Formula, Case, Theory, Remark, Pt-Cl bond length in the transition state (breaking bond) [Å], TS Cl···H distance (bond formation) [Å], "Magnitude of the imaginary vibrational wavenumber at the saddle point, slab kept rigid [cm^-1]", net Bader charge on the adsorbate in the activated complex [e], "ZPE correction to Ea,fwd [eV]"
reaction PtCl2(CO)2* + H* → PtCl(CO)2* + HCl* on Si-terminated PtSi(011) (axes b < a < c) precovered with 2.5 H per nm², slab cell with a surface area of 1.58 nm², rev-vdW-DF2, "the barrier may be too high, as the path starts above the reactants' lowest state", 2.77, 1.77, 67, -1.20, -0.07